A surface Al atom (bonded to 5 O; 2.4 Å below the adsorbate-free surface's top heavy atom) beside reacted AlMe3 (split into C2H6Al (on Al and O) and CH3 (on Al)) on bare a-Al₂O₃ surface (at a coverage of 0.90/nm²) was studied in HSE06 ΔSCF on r2SCAN+rVV10 geometries (remark: its lab check passed, but had no case like this; one small patch, and a learned potential made the glass; its calibration, in a metal, may not carry over; other products may be lower), where its Al 2p3/2 binding energy (referenced to the vacuum level of the adsorbate-free surface, calibrated to one measured line) equals 79.96 eV.